First-principles data

At the PBEsol+SOC level, Fe substituting for Mg (site 2 of 3) in wadsleyite (Mg2SiO4) [Imma] (1 in 16) shows a total spin moment m_s of the cell of 3.996 Bohr magnetons, a maximum local spin moment of 3.535 Bohr magnetons and a maximum absolute site-resolved orbital moment m_orb of 0.087 Bohr magnetons.